Computed values

1. C12H12N2Te2 (space group P-1), +1.2% uniaxial strain along [001]: rVV10 electron effective mass 0.93 m_0
2. orthorhombic SSe3V2 (space group No. 25): vdW-DF-C09 magnetic moment per atom 0.30 Bohr magnetons per atom